Formula & Symmetry & Functional & ΔH_mix relative to BaSrZnBi2 (Cmc21) and CaSrZnBi2 (Cmc21) [meV per atom] \\
\hline
Bi4Zn2Sr2CaBa & Cm & PBEsol & 2.954 \\